Calculated properties

compound	symmetry	theory	remark	energy of mixing from AlN and InN in the Fm-3m structure [meV/atom]
Al₃InN₄	Pm3̄m	WC	doubtful: it includes the strain energy of another functional's geometry	253.6